Computed values

elementary step CCHO* + O* → CCO* + OH* on Mo(321)
functional: RPBE//rev-vdW-DF2
ΔE‡ from the separately adsorbed reactants: 1.76 eV

the reaction acac* + HI* → Hacac* + I* on Ru(0001), Hacac: acetylacetone (enol), acac: acetylacetonate
functional: optB88-vdW//rev-vdW-DF2
remark: the same calculation in rev-vdW-DF2 missed its lab check; a lower minimum lies just before the saddle; the top lies below the separated reactants or products
ΔE‡ from the separately adsorbed reactants: -0.07 eV